Calculated properties

Au6GaZn in Cmmm / DFT-LDA (remark: doubtful: it includes the strain energy of another functional's geometry) / energy relative to the ordered Fmmm structure 1.585 meV per atom
AgCu3O4 in Pmmm / vdW-DF3-opt1 (remark: doubtful: it includes the strain energy of another functional's geometry) / energy relative to the ordered Fmmm structure 24.48 meV per atom
ordered Sr0.5Ca1.5IrAgN in Pmma / HSE06 hybrid DFT (remark: doubtful: it includes the strain energy of another functional's geometry) / energy relative to the ordered Fmmm structure -5.287 meV per atom
Pt6GeSi2 in Cmcm / AM05 (remark: doubtful: it includes the strain energy of another functional's geometry) / energy relative to the ordered Fmmm structure -6.554 meV per atom